## HfTiS4 (space group P2/m)
r2SCAN+rVV10 results
calculated smallest same-k valence-to-conduction gap with SOC: 0.68 eV

## SiSb$_{2}$ (space group Pbam, No. 55)
r2SCAN+rVV10 results
calculated bandgap: 0.6 eV